Calculated properties

crystal	system	theory	remark	result
a-InGaZnO$_4$ (low density, 5.53 g/cc)	H atom (of a hydroxyl; nearest O at 0.967 and 2.52 Å; its O has In at 2.18 Å (which has 6 O), In at 2.25 Å (6 O)) at interstitial H (charge +1; as a hydroxyl; nearest metals In at 2.7 Å, In at 2.8 Å, In at 3.0 Å, Ga at 3.2 Å and Ga at 3.3 Å)	HSE06 on r²SCAN geometries	such values missed their lab check, which had only other elements; a learned potential made the glass; includes a lasting rearrangement of the glass	²H quadrupole coupling constant C_Q 0.304 MHz; asymmetry parameter η of the electric field gradient tensor 0.02
monoclinic β-Ga$_2$O$_3$ (C2/m) with 4.17% of the Ga atoms replaced by Se (1.6×10²¹ cm⁻³)	neutral dopants periodically arranged on C$_s$ sites with 4-fold oxygen coordination, undoped lattice constants from r2SCAN, SOC omitted	r²SCAN	not checked against measurements; another form is close in energy, and other methods may prefer it	cell volume times rms matrix element of the dopant potential between conduction states separated by 0.67 Å⁻¹ and lying 1.21 eV from the band edge 62 eV Å³